Calculated properties

1. reaction Mo((CH3)3CN)2(N(CH3)2)2* → Mo((CH3)3CN)2(CH3NCH2)(N(CH3)2)* + H* on Mo(110) precovered with 4.6 NH per nm², A = 1.75 nm²: RPBE//rev-vdW-DF2 TS energy vs. gas-phase reactant 1.50 eV, coverage-induced shift of the transition-state energy from its clean-surface value, both relative to the gas phase 1.45 eV
2. splitting of chemisorbed SiHF₃ into adsorbed SiF₃ and a hydrogen adatom on Si-terminated C54-type TiSi₂(111): RPBE//rev-vdW-DF2 (remark: DFT didn't follow the whole path) TS energy vs. gas-phase reactant 0.66 eV